DFT results

Task: estimate the r2SCAN+rVV10 result for rhombohedral barium yttrium manganese sulfide Ba3YMnS6 [R-3c].
Answer: number of electrons in occupied 5p states per Ba atom 6.0, centre of gravity of the occupied Ba 5p states with respect to the Fermi energy -12.68 eV, number of electrons in occupied 4d states per Y atom 1.8, number of electrons in occupied 3d states per Mn atom 5.3, centre of gravity of the occupied Mn 3d states with respect to the Fermi energy -3.44 eV and number of electrons in occupied 3p states per S atom 5.1

Q: What does r2SCAN+U give for monoclinic Bi6VO8(PO4)2 [C2]?
A: The Vzz(V) is -7.94 ×10²¹ V/m², the EFG asymmetry (V) is 0.09, the absolute value of the nuclear quadrupole coupling constant of vanadium is 9.98 MHz, the highest nuclear quadrupole resonance frequency of vanadium is 2.14 MHz, the Vzz(P) is -3.09 ×10²¹ V/m² and the EFG asymmetry (P) is 0.87.